crystal  system  method  remark  result
β-Si₃N₄(101̄0) (bare starting surface) after loss of 2.3 N/nm² and uptake of 3 Cl per N lost  reaction N(surface) + 3 HCl(g) → 3 Cl(surface) + NH3(g), 1.32 nm² cell  rev-vdW-DF2//r2SCAN+rVV10  not checked against measurements; a rebuilt layer, which a real surface needn't reach  integral reaction energy at this coverage, averaged from zero coverage -4.63 eV; ΔEr averaged over the coverage interval starting at 1.5 nm⁻² and ending at this coverage -3.13 eV
hydroxylated monoclinic HfO₂(001), with 7.6 bridging OH per nm², after replacing 7.6 OH per nm² by F  reaction OH(surface) + HF(g) → F(surface) + H2O(g), 1.05 nm² cell  RPBE//r2SCAN+rVV10  not checked against measurements  integral reaction energy at this coverage, averaged from zero coverage -0.49 eV; ΔEr averaged over the coverage interval starting at 5.7 nm⁻² and ending at this coverage -0.45 eV
pristine monoclinic ZrO₂(1̄11) slab after swapping 3.0 O atoms per nm² for 2 Br atoms each  reaction O(surface) + 2 HBr(g) → 2 Br(surface) + H2O(g), 1.33 nm² cell  rev-vdW-DF2//r2SCAN+rVV10  not checked against measurements  integral reaction energy at this coverage, averaged from zero coverage -1.60 eV; ΔEr averaged over the coverage interval starting at 1.5 nm⁻² and ending at this coverage -1.15 eV
Br-covered Cu(111) at a coverage of 6.1 Br atoms/nm², starting from the clean surface  reaction 1/2 Br2(g) → Br(surface), 0.66 nm² cell  RPBE//r2SCAN+rVV10  r2SCAN+rVV10 missed its lab check  integral reaction energy at this coverage, averaged from zero coverage -1.34 eV; ΔEr averaged over the coverage interval starting at 4.6 nm⁻² and ending at this coverage -1.33 eV
initially bare wurtzite ZnO(101̄0) with 0.7 × 10¹⁴ O cm⁻² replaced by S  reaction O(surface) + 1/2 S2(g) → S(surface) + 1/2 O2(g), 1.34 nm² cell  rev-vdW-DF2//r2SCAN+rVV10  not checked against measurements  integral reaction energy at this coverage, averaged from zero coverage 0.51 eV
N-covered Ru(0001) at a coverage of 4.0 N atoms/nm², starting from the clean surface  reaction N(g) → N(surface), 0.76 nm² cell  r2SCAN+rVV10  this method missed its lab check  integral reaction energy at this coverage, averaged from zero coverage -6.04 eV
initially bare Al(110), after adsorbing 13.3 O per nm²  reaction 1/2 O2(g) → O(surface), 0.90 nm² cell  r2SCAN+rVV10  this method missed its lab check; a rebuilt layer, which a real surface needn't reach  integral reaction energy at this coverage, averaged from zero coverage -4.93 eV; ΔEr averaged over the coverage interval starting at 8.9 nm⁻² and ending at this coverage -5.17 eV
mixed H/F-terminated Si(111), made from the one-H-per-top-Si-atom surface by replacing 5.2 H per nm² with F  reaction H(surface) + 1/2 F2(g) → F(surface) + 1/2 H2(g), 1.15 nm² cell  rev-vdW-DF2//r2SCAN+rVV10  r2SCAN+rVV10 missed its lab check on metals  integral reaction energy at this coverage, averaged from zero coverage -3.66 eV
AlN(10-10), with one OH on each top Al and one H on each top N, after replacing 1.1 OH per nm² by Cl  reaction OH(surface) + 1/2 Cl2(g) → Cl(surface) + 1/2 O2(g) + 1/2 H2(g), 0.93 nm² cell  r2SCAN+rVV10  not checked against measurements; the starting surface has a lower form  integral reaction energy at this coverage, averaged from zero coverage 1.33 eV
initially bare Si0.5Ge0.5(100), with buckled dimers (p(2×2)), after adsorbing 6.5 HF per nm²  reaction HF(g) → HF(surface, split or whole), 1.23 nm² cell  RPBE//r2SCAN+rVV10  r2SCAN+rVV10 missed its lab check on metals; a rebuilt layer, which a real surface needn't reach; one random arrangement of the alloy  integral reaction energy at this coverage, averaged from zero coverage -1.55 eV; ΔEr averaged over the coverage interval starting at 4.9 nm⁻² and ending at this coverage -0.79 eV
initially bare α-Al2O3(0001), after replacing 2.9 O per nm² by 2 Cl each  reaction O(surface) + 2 HCl(g) → 2 Cl(surface) + H2O(g), 1.37 nm² cell  RPA@PBEsol//r2SCAN+rVV10  not checked against measurements  integral reaction energy at this coverage, averaged from zero coverage -1.31 eV
F-covered Mo(110) at a coverage of 21.5 F atoms/nm², starting from the clean surface  reaction F(g) → F(surface), 0.84 nm² cell  r2SCAN+rVV10  this method missed its lab check; a rebuilt layer, which a real surface needn't reach  integral reaction energy at this coverage, averaged from zero coverage -4.71 eV
monolayer MoS2, after adsorbing 5.7 F per nm²  reaction F(g) → F(surface), 1.40 nm² cell  r2SCAN+rVV10  not checked against measurements; a rebuilt layer, which a real surface needn't reach; its electronic state is in doubt  integral reaction energy at this coverage, averaged from zero coverage -2.77 eV
rearranged form of α-cristobalite SiO2(101) with NH2, after replacing 3.7 NH2 per nm² by Cl  reaction NH2(surface) + 1/2 Cl2(g) → Cl(surface) + 1/2 N2(g) + H2(g), 1.63 nm² cell  RPBE//r2SCAN+rVV10  not checked against measurements; the surface is metastable, as it has a lower form  integral reaction energy at this coverage, averaged from zero coverage -0.44 eV
hydroxylated anatase TiO₂ (001) surface, terminal OH density 4.7 nm⁻², following replacement of 0.8 OH nm⁻² by Br  reaction OH(surface) + 1/2 Br2(g) → Br(surface) + 1/2 O2(g) + 1/2 H2(g), 1.28 nm² cell  r2SCAN+rVV10  not checked against measurements; a rebuilt layer, which a real surface needn't reach  integral reaction energy at this coverage, averaged from zero coverage 1.86 eV